DD-RSH-CAM gives GaNbO4 (I-4) (+2% uniaxial strain along [110]) a calculated lowest direct bandgap of 9.413 eV. DFT-LDA predicts that MgBaAsBr (P4/nmm, no. 129) (remark: doubtful) has a mean electronic dielectric constant ε<sub>∞</sub> of 7.422 and a directionally averaged long-wavelength refractive index of 2.724. G0W0+BSE gives Hf2SnGeO8 (C222) a n(589 nm) with excitonic effects of 2.052. vdW-DF2 predicts that GaAgPdHf (F-43m, no. 216) (same cell size and shape as HfPdCuGa) has a calculated energy band gap of 0.00 eV. r²SCAN gives Ba2SrRuO6 (I4/m) (-1.5% biaxial strain in the (001) plane, other dimensions held) (remark: not the ground state) an average nearest-neighbor distance of 2.118 Å, a shortest Ru nearest-neighbour distance of 1.891 Å and a largest Ru–ligand distance in the first coordination shell of 1.949 Å. Stillinger-Weber (force field) predicts that Zn<sub>3</sub>Hg<sub>2</sub>CdSe<sub>6</sub> (P3m1, no. 156) has an elastic tensor component C<sub>44</sub> of 20.53 GPa, a ν (Hill average) of 0.314, a longitudinal sound velocity v<sub>l</sub> (polycrystalline) of 3.796 km s⁻¹, a S-wave velocity of the polycrystalline material of 1.978 km s⁻¹ and a θ<sub>D</sub> from elastic constants of 224.7 K. GGA-PBEsol predicts that ordered Cs<sub>0.5</sub>Na<sub>0.5</sub>MgAs (P4mm, no. 99) has a θ<sub>D</sub> from elastic constants of 197.1 K. PET-MAD-S 1.6+D3(BJ) (machine-learned potential) predicts that ordered AlGaTe<sub>0.5</sub>S<sub>0.5</sub>Se<sub>2</sub> (Pm, no. 6) has an incompressibility of 40 GPa.